First-principles data

[SevenNet-l3i5 (machine-learned potential)] ZrGeSiO6 (space group P2): lowest optical phonon frequency at Γ (imaginary shown as negative) = -82.90 cm-1
[GGA-PBEsol] B1 NbC (remark: without LO-TO splitting): highest optical phonon frequency at Γ = 542 cm-1 [measured: zone-centre TO phonon = 17 THz, or 567 cm⁻¹ (zone-centre optical mode, TO and LO not distinguished)]
[HSE06@PBE] Si2SSe3 (space group C2): calculated energy band gap = 3.28 eV
[GGA-PBEsol] LuGa2AlO6 (space group R3): heat of formation = -2.67 eV atom⁻¹